[DFT-LDA] (110) cubic Ti₂MnFe surface (Fm3̄m, cubic), 8.3 Å film: net magnetic moment = 0.38 μB per atom
[hybrid DFT (HSE06)] CoCu₄, (0001) slab, about 10 Å thick ({111} on the underlying cubic axes), with Fe for the outermost Cu: net magnetic moment = 1.61 μB per atom